Simulation summary

1. Li2PdI6 [#162], freestanding sheet, 1 layer: HISS+SOC calculated band gap 1.3 eV
2. MnFeSnF6 [#5]: PBEsol+DMFT calculated band gap 4.1 eV
3. BaTlSb [#186]: HSE06 calculated band gap 1.1 eV
4. Ta3NbZn4 [#107]: mBEEF calculated band gap 0.0 eV